DFT results

- NbV2 (space group Fd-3m), Nb-site Ti, 1 in every 8 substituted: r²SCAN substitution energy 0.42 eV
- TaNbP2 (space group Pc), P-site Sb (next to 1 Nb and 5 Ta), 1 in every 16 substituted: optB86b-vdW (remark: doubtful: it includes the strain energy of another functional's geometry) substitution energy 2.78 eV
- SrCoGa5 (space group P4/mmm), Sr-site Ba, 1 in every 4 substituted: PET-OMAD-S (machine-learned potential) substitution energy 0.78 eV
- V3W3Mo (space group P-1), Mo-site Ti, 1 in every 4 substituted: r²SCAN substitution energy 0.44 eV
- YSb4Te7 (space group P-3m1), Sb-site Si (6-fold site), 1 in every 12 substituted: rVV10 (remark: doubtful) substitution energy 0.43 eV
- Ni3Ti-type TiPd3, Ti-site Au (site 2 of 2), 1 in every 12 substituted: GGA-PBEsol (remark: doubtful) substitution energy 1.83 eV
- Ba2ZnO3 (space group C2/c), O-site As (site 1 of 4), 1 in every 12 substituted: GGA-PBEsol substitution energy 4.84 eV
- MgCd2Se3 (space group Cm), Se-site P (site 2 of 6), 1 in every 12 substituted: mBEEF (remark: doubtful: it includes the strain energy of another functional's geometry) substitution energy 2.45 eV
- InGa2Al3Sb6 (space group Pm), Zn substituting for Ga (site 1 of 2), 1 in 8: GGA-PBEsol (remark: doubtful) substitution energy 0.36 eV
- Cd2ZnSeTe2 (space group Cm), As substituting for Se, 1 in 6: LDA (remark: doubtful: it includes the strain energy of another functional's geometry) substitution energy 1.66 eV
- TiTaSn4 (space group I4/mcm), Mo substituting for Ti, 1 in 4: HSE substitution energy 1.26 eV
- Ca2Cu4ZnGe3 (space group P-4m2), Zn-site Ga, 1 in every 4 substituted: HSE substitution energy -0.25 eV